Simulation summary

copper (Cu) (space group Fm-3m), freestanding 2.28-nm-thick (110)-oriented thin film, 18 ML thick / RPBE on rescaled r²SCAN geometries (remark: this method missed its lab check on elements' work functions) / work function 4.22 eV
isolated neutral Zr–Rh atom pair, lowest state found, φ defined by V(r) = (Z_1Z_2e²/4πε_0r)φ(r) / scalar-relativistic r²SCAN (remark: not checked against measurements) / screening function (0.7 Å apart) 0.0238 / screening function (0.8 Å apart) 0.0162 / screening function (0.9 Å apart) 0.0107
vacancy-compensated Be-doped Hf<sub>0.5</sub>Zr<sub>0.5</sub>O<sub>2</sub> in the antipolar Pbca structure, 3.12% Be on cation sites, 1.56% V_O on O sites, 0 GPa, Zr<sub>16</sub>Hf<sub>15</sub>BeO<sub>63</sub> quasirandom supercell, single configuration / r²SCAN+rVV10 / effective coordination number of O 3.3 / mean bond length of O 2.107 Å
addition RuO<sub>4</sub>(g) + CH<sub>3</sub>OH(g) → RuO<sub>2</sub>(OHCH<sub>2</sub>O)(OH)(g) / transition-state theory with Eckart tunneling on PW6B95-D3(BJ)//ωB97X-D3(BJ) (remark: not checked against measurements; spin-contaminated; may be far slower at low pressure) / log10 of the rate constant in cm³ molecule⁻¹ s⁻¹ (100 °C, high-pressure limit) -21.3 / log10 of the rate constant in cm³ molecule⁻¹ s⁻¹ (200 °C, high-pressure limit) -19.5 / log10 of the rate constant in cm³ molecule⁻¹ s⁻¹ (300 °C, high-pressure limit) -18.3 / log10 of the rate constant in cm³ molecule⁻¹ s⁻¹ (400 °C, high-pressure limit) -17.4
Pt_2 cluster on a 1T-SnS<sub>2</sub> monolayer, most stable isomer identified, with any surface reaction / DFT-PBEsol (remark: the same calculation in r2SCAN+rVV10 missed its lab check; it reacts with the surface, and a lower structure may well be missing; the program warned about an electronic state) / binding energy per atom against free atoms (positive if bound) 5.84 eV
AlN(10-10), with one NH2 on each top Al and one H on each top N, Cl atom (in ClH2Si; bonded to Si; accepting 3 H bonds from N) of the adsorbed product of the step N-H* + SiH2Cl2 → N-SiH2Cl* + HCl, coverage 1.08 per nm² / PBEsol ΔSCF on r²SCAN+rVV10 geometries (remark: its lab check passed, but had no case like this; the product may have lower forms) / core-level Cl 2p3/2 binding energy (from the vacuum level of the adsorbate-free surface, calibrated to one measured line) 201.76 eV
gas-phase dissociative ionization e⁻ + InHMeCl → InHCl⁺ + CH3 + 2 e⁻ / r²SCAN-D4//ωB97X-D3(BJ) (remark: not checked against measurements) / thermochemical threshold energy at 0 K 9.92 eV
gas-phase dissociative ionization e⁻ + TiF2(NMe2)2 → TiF(NMe2)2 + F⁺ + 2 e⁻ / ωB97M-V//ωB97X-D3(BJ) (remark: not checked against measurements) / thermochemical threshold energy at 0 K 23.41 eV